Formula, Symmetry, System, Method, Remark, Isotropic ²⁹Si hyperfine coupling a [MHz], Axial ²⁹Si hyperfine coupling b (A∥ = a + 2b) [MHz]
diamond cubic Si, Fd-3m, "vacancy of Si next to interstitial Li, charge +1, spin 1, about C3v symmetry, nucleus: Si with 4 Si at 2.36 to 2.37 Å, 3.69 Å from the atom with the most spin, mean of 3 alike", DD-PBE0 on HSE06 geometries, the isotropic part lacks core polarization, -9.74, -2.42
4H-silicon carbide, -, "carbon-on-silicon antisite next to a substitutional chlorine impurity at the carbon site (C_Si–Cl_C), 4H polytype, charge +2, spin 1/2, on the hexagonal site of Si and the quasi-cubic site of C, about Cs symmetry, nucleus: Si with 4 C at 1.87 to 1.92 Å, 2.8 Å from the atom with the most spin, mean of 2 alike", DD-PBE0 on HSE06 geometries, the isotropic part lacks core polarization, -17.4, -1.57